First-principles data

At the HSE06-D3(BJ)//r2SCAN+rVV10 level, the reaction In(tfac)2* + Htfac(g) → In(tfac)3* + H* (on O) (tfac = trifluoroacetylacetonate) at a top In atom (originally bonded to 5 O) on bare bixbyite-type In₂O₃(111) (surface area of 1.78 nm² per cell) (remark: not checked against measurements; a state may be metastable; crowded by its periodic images) shows a reaction energy of the ligand's uptake of -1.24 eV. According to HSE06-D3(BJ)//r2SCAN+rVV10, the reaction Hf(Me2amd)2* + Cl* + H(Me2amd)(g) → Hf(Me2amd)3* + HCl(g) (Me2amd = N,N'-dimethylacetamidinate) at a top Hf atom (originally bonded to 4 O and 3 Cl) on chlorinated monoclinic HfO2(-111), with 9.2 Cl per nm² (1.31 nm² cell) (remark: not checked against measurements; includes the strain of a crowded layer; may include a rearrangement of the surface) has a reaction energy of the ligand's uptake of 0.52 eV. At the r2SCAN+rVV10 level, the reaction La* + CH3OH(g) → La(OCH3)* + H* (on O) at a top La atom (originally bonded to 6 O) on bare (0001) surface of hexagonal La₂O₃ (surface area of 1.20 nm² per cell) (remark: not checked against measurements) shows a reaction energy of the ligand's uptake of -1.05 eV. According to RPBE//r2SCAN+rVV10, the reaction HfBr3* + F* + SiBr4(g) → HfBr4* + SiFBr3(g) at a top Hf atom (originally bonded to 6 F) on HfF₄ surface with (100) orientation (surface area of 1.52 nm² per cell) (remark: not checked against measurements; a state may be metastable) has a reaction energy of the ligand's uptake of -0.45 eV. According to RPBE//r2SCAN+rVV10, the reaction GaBr* + F* + HBr(g) → GaBr2* + HF(g) at a top Ga atom (originally bonded to 3 F and 2 O) on fluorinated β-Ga₂O₃(010), θ(F) = 11.6 nm⁻² (surface area of 1.37 nm² per cell) (remark: not checked against measurements; a state may be metastable; the surface is metastable, as it has a lower form) has a reaction energy of the ligand's uptake of 0.12 eV. At the rev-vdW-DF2//r2SCAN+rVV10 level, the reaction Co* + CH3CN(g) → Co(CH3CN)* at a top Co atom (originally bonded to 5 Cl) on CoCl₂ surface with (10-14) orientation (surface area of 1.49 nm² per cell) (remark: not checked against measurements) shows a reaction energy of the ligand's uptake of -0.72 eV. According to ωB97M-V//r2SCAN+rVV10, the reaction Al(acac)2* + F* + Sn(acac)2(g) → Al(acac)3* + SnF(acac)(g) at a top Al atom (originally bonded to 3 O and 3 F) on fluorinated (0001)-oriented alpha-phase Al₂O₃, fluorine areal density 15.3×10¹⁴ cm⁻² (surface area of 1.37 nm² per cell) (remark: not checked against measurements; a state may be metastable) has a reaction energy of the ligand's uptake of 0.46 eV. At the ωB97M-V//r2SCAN+rVV10 level, the reaction Al(C2H5)2* + F* + C2H6(g) → Al(C2H5)3* + HF(g) at a top Al atom (originally bonded to 5 F) on fivefold-coordinated site on the α-AlF₃ (01-12) surface (surface area of 1.92 nm² per cell) (remark: not checked against measurements; a state may be metastable) shows a reaction energy of the ligand's uptake of 2.55 eV. At the HSE06-D3(BJ)//r2SCAN+rVV10 level, the reaction Ga(NMe2)* + F* + Ga(NMe2)3(g) → Ga(NMe2)2* + GaF(NMe2)2(g) at a top Ga atom (originally bonded to 5 F) on GaF3(01-12) at its fivefold site (2.01 nm² cell) (remark: not checked against measurements; a state may be metastable; a structure isn't fully relaxed; its electronic state is in doubt) shows a reaction energy of the ligand's uptake of -1.44 eV. At the RPBE//r2SCAN+rVV10 level, the reaction Y(hfac)2* + F* + Hhfac(g) → Y(hfac)3* + HF(g) at a top Y atom (originally bonded to 3 O and 3 F) on fluorinated bixbyite Y2O3(111), with 3.1 F per nm² (1.94 nm² cell) (remark: not checked against measurements; a state may be metastable) shows a reaction energy of the ligand's uptake of 2.81 eV. According to r2SCAN+rVV10, the reaction Sn(CH3)3* + F* + CH4(g) → Sn(CH3)4* + HF(g) at a top Sn atom (originally bonded to 5 O and 1 F) on fluorinated rutile SnO₂(110) surface with F coverage of 9.3 nm⁻² (surface area of 1.29 nm² per cell) (remark: not checked against measurements; a state may be metastable; sensitive to the slab's thickness; the last uptake includes an O atom's return to its site) has a reaction energy of the ligand's uptake of 2.75 eV. At the rev-vdW-DF2//r2SCAN+rVV10 level, the reaction Ba* + F* + Sn(acac)2(g) → Ba(acac)* + SnF(acac)(g) at a top Ba atom (originally bonded to 7 F) on BaF2(111) (1.48 nm² cell) (remark: not checked against measurements) shows a reaction energy of the ligand's uptake of 0.12 eV.